Simulation summary

Calculations on La3Si4 (space group Immm, no. 71) with r²SCAN yield an interband ε2 (3 eV) of 15 and an interband ε2 (5 eV) of 8.7.
With r²SCAN, we obtain for RuMnVSi (space group F-43m, no. 216) an interband ε2 (0.5 eV) of 0.36, an interband ε2 (0.75 eV) of 0.75, an interband ε2 (1 eV) of 1.7, an interband ε2 (1.25 eV) of 5.7, an interband ε2 (1.5 eV) of 23 and an interband ε2 (2 eV) of 48.
With r²SCAN, we obtain for ZnNiSm (space group P-62m, no. 189) an interband ε2 (3 eV) of 13 and an interband ε2 (5 eV) of 6.6.
With r²SCAN, we obtain for AlAu5Pd6 (space group Cmmm, no. 65) an interband ε2 (0.5 eV) of 34, an interband ε2 (0.75 eV) of 31, an interband ε2 (1 eV) of 30, an interband ε2 (1.25 eV) of 28, an interband ε2 (1.5 eV) of 25 and an interband ε2 (2 eV) of 17.
Calculations on ZrSc2YAs4 (space group P2/m, no. 10) with r²SCAN yield an interband ε2 (3 eV) of 11 and an interband ε2 (5 eV) of 8.6.
With r²SCAN, we obtain for Zn6Ca2Ba (space group P6/mmm, no. 191) an interband ε2 (0.5 eV) of 89, an interband ε2 (0.75 eV) of 43, an interband ε2 (1 eV) of 29, an interband ε2 (1.25 eV) of 22, an interband ε2 (1.5 eV) of 17 and an interband ε2 (2 eV) of 6.8.
Calculations on La2Pd5Cu2In (space group P4/mbm) with r²SCAN yield an interband ε2 (3 eV) of 12 and an interband ε2 (5 eV) of 8.2.
With r²SCAN, we obtain for Ga5Ru6Ti (space group Cmmm, no. 65) an interband ε2 (0.5 eV) of 66, an interband ε2 (0.75 eV) of 32, an interband ε2 (1 eV) of 17, an interband ε2 (1.25 eV) of 11, an interband ε2 (1.5 eV) of 8.4 and an interband ε2 (2 eV) of 10.
Calculations on Zn2CaSr (space group Fm-3m, no. 225) with r²SCAN yield an interband ε2 (0.5 eV) of 80, an interband ε2 (0.75 eV) of 26, an interband ε2 (1 eV) of 12, an interband ε2 (1.25 eV) of 7.5, an interband ε2 (1.5 eV) of 6.4 and an interband ε2 (2 eV) of 12.
With r²SCAN, we obtain for Ti2N2S (space group P63/mmc) an interband ε2 (0.5 eV) of 0.00, an interband ε2 (0.75 eV) of 0.02, an interband ε2 (1 eV) of 0.31, an interband ε2 (1.25 eV) of 1.8, an interband ε2 (1.5 eV) of 2.6 and an interband ε2 (2 eV) of 8.0.
Calculations on Zn6Au2Cu3 (space group Imm2, no. 44) with r²SCAN yield an interband ε2 (3 eV) of 13 and an interband ε2 (5 eV) of 4.9.
With r²SCAN+rVV10, we obtain for SnY4TeSe2 (space group P2/m, no. 10) an interband ε2 (3 eV) of 7.0 and an interband ε2 (5 eV) of 8.0.